Calculated properties

## C₂₀H₂₄Cl₄N₆Zn₂ (P1̄, triclinic)
r2SCAN+rVV10 shifted to the HSE06 gap results
refractive index at 589 nm (at 42° from b): 1.62
refractive index at 589 nm (at 28° from c): 1.81
refractive index at 589 nm (at 46° from a): 1.91

## bismuth(III) sulfate (C2/c, monoclinic)
r2SCAN shifted to the HSE06 gap results
refractive index at 589 nm (at 22° from c): 1.77
refractive index at 589 nm (along b): 1.78
refractive index at 589 nm (at 13° from a): 1.80

## K₃Tl(SeO₃)₂ (P3̄, trigonal)
r2SCAN shifted to the HSE06 gap results
refractive index at 589 nm (across c): 1.88
refractive index at 589 nm (along c): 1.76

## ordered MoSe₀.₅S₁.₅ (P3m1, trigonal)
r2SCAN+rVV10 shifted to the HSE06 gap results
refractive index at 589 nm (across c): 5.13
refractive index at 589 nm (along c): 3.26